LDA gives a (001) slab of Ir1 P1 Zr2 in P2_1/m (21.2 Å thick) a density of states within about 0.2 eV of the Fermi level of 0.736 states/eV per atom.

r²SCAN predicts that the (100) surface of Nb4W5 in I4/mmm (19.2 Å film) has a density of states within about 0.2 eV of the Fermi level of 0.672 states/eV per atom.

rVV10 predicts that FeCoTe4 in P2/m has a density of states within about 0.2 eV of the Fermi level of 0.813 states/eV per atom, a spin polarisation near the Fermi level of -38.47 %, a shear modulus (Hill average) of 21.11 GPa, a Young's modulus (Hill average) of 54.74 GPa, a largest spin moment on one atom of 1.507 μB and a Poisson's ratio (Hill average) of 0.297.

r²SCAN predicts that a (001) film of Ag8 Y3 (slab thickness ca. 11 Å, Miller indices {210} referred to the underlying cubic lattice) has a density of states within about 0.2 eV of the Fermi level of 0.521 states/eV per atom.

HISS predicts that a (001) slab of B19 MoRh in Pmma (19.1 Å thick) has a density of states within about 0.2 eV of the Fermi level of 0.659 states/eV per atom.

r²SCAN predicts that a (11-20) film of Co1 Nb1 Ru1 (about 8 Å thick, with copper in place of the outermost cobalt) has a density of states within about 0.2 eV of the Fermi level of 0.811 states/eV per atom.

PBEsol predicts that the (110) surface of Ni2AuCu in P4mm (3.8 Å film) has a density of states within about 0.2 eV of the Fermi level of 1.333 states/eV per atom, a spin polarisation near the Fermi level of -63.42 % and a largest spin moment on one atom of 0.569 μB.

vdW-DF3-opt2 gives a (010) slab of Bi4 Ca1 Y3 in P2/c (8.8 Å thick) a density of states within about 0.2 eV of the Fermi level of 0.439 states/eV per atom.

HSE06 gives Cu5 Ge1 Pt4 in P-1 a density of states within about 0.2 eV of the Fermi level of 0.227 states/eV per atom.

r²SCAN gives a (110) film of Ra1 Te1 (about 13 Å thick, with cadmium in place of the outermost radium) a density of states within about 0.2 eV of the Fermi level of 0.481 states/eV per atom.

HSE06 predicts that a (100) film of Ge1 Rh2 (about 11 Å thick, with gold in place of the outermost rhodium) has a density of states within about 0.2 eV of the Fermi level of 0.446 states/eV per atom.

PBEsol gives a (001) slab of Al2 Cu3 Zn1 in Imma (18.8 Å thick) a density of states within about 0.2 eV of the Fermi level of 0.221 states/eV per atom.

HSE06 gives a (010) slab of Sc5 Sn1 Te5 in C2/m (8.7 Å thick) a density of states within about 0.2 eV of the Fermi level of 0.340 states/eV per atom.

HSE06 predicts that a (110) slab of Ag2 W5 in C2/m (8.7 Å thick) has a density of states within about 0.2 eV of the Fermi level of 0.549 states/eV per atom.

r²SCAN predicts that Au1 Mo1 V2 in P4/nmm has a density of states within about 0.2 eV of the Fermi level of 0.743 states/eV per atom.

N12 predicts that the (010) surface of Sc5ZrSb6 in C2/m (18.4 Å film) has a density of states within about 0.2 eV of the Fermi level of 0.369 states/eV per atom.